{"formula": "α-Ga2O3", "sg": "R-3c", "case": "interstitial Si, charge +4, no free-carrier scattering, 1e20 defects/cm³, averaged over directions", "xc": "r2SCAN + T-matrix and Boltzmann transport", "remark": "this method missed its lab check on dopants that give free carriers; the defect's scattering is probably a little low", "κ_lat at 300 K with defect-induced IFC changes alone (defect mass set to zero) [W/m·K]": 11.8}
{"formula": "GaInO4Zn", "sg": "No. 160", "case": "Zn-site Sr (Sr_Zn), ordered model, neutral, 1e20 defects/cm³, averaged over directions", "xc": "HSE06 (partly with r2SCAN force constants) + T-matrix and Boltzmann transport", "remark": "the same calculation in r2SCAN missed its lab check; the real, disordered material conducts heat much less well", "κ_lat at 300 K with boundary scattering (L = 20 nm) [W/m·K]": 5.01, "κ_lat at 300 K with boundary scattering (L = 100 nm) [W/m·K]": 7.87, "κ_lat at 300 K with boundary scattering (L = 1000 nm) [W/m·K]": 11.8}